First-principles data

formula, functional, remark, minimum energy thermochemically required for the reaction at 0 K [eV]
gas-phase dissociative ionization e⁻ + GeMe2(vinyl) → GeMe(vinyl) + CH3⁺ + 2 e⁻, B2GP-PLYP-D3(BJ)//ωB97X-D3(BJ), not checked against measurements, 11.74
gas-phase dissociative electron attachment e⁻ + SiH2Ph → SiHPh + H⁻, B2GP-PLYP-D3(BJ)//ωB97X-D3(BJ), not checked against measurements, 2.23
loss of F⁻ from OsOF₂ on gas-phase electron attachment to leave neutral OsOF, ωB97M-V//ωB97X-D3(BJ), not checked against measurements, 1.37
gas-phase electron-impact dissociative ionization InHCl + e⁻ → Cl⁺ + InH + 2e⁻, CCSD(T)//ωB97X-D3(BJ), not checked against measurements, 15.52
gas-phase electron-impact dissociative ionization IrOF + e⁻ → O⁺ + IrF + 2e⁻, r²SCAN-D4//ωB97X-D3(BJ), "not checked against measurements; includes a large, rough spin-orbit shift", 19.73
NH₂⁻ + Al DEA channel of gaseous Al(NH₂), B2GP-PLYP-D3(BJ)//ωB97X-D3(BJ), not checked against measurements, 3.68
gas-phase dissociative electron attachment e⁻ + GeH3(tBu) → GeH2(tBu) + H⁻, r²SCAN-D4//ωB97X-D3(BJ), not checked against measurements, 2.79
electron-impact production of H⁺ from gaseous LaH with neutral La and 2 free electrons in the final state, B2GP-PLYP-D3(BJ)//ωB97X-D3(BJ), "not checked against measurements; includes a large, rough spin-orbit shift; spin-contaminated; an atom's spin-orbit lowering may be too small", 16.17